Calculated properties

Cu3Sb in P63/mmc | DFT (r2SCAN) | 3d-projected local density of states at the Fermi level per eV per copper atom 0.075 | 5s-projected local density of states at the Fermi level per eV per antimony atom 0.069 | 5p-projected local density of states at the Fermi level per eV per antimony atom 0.37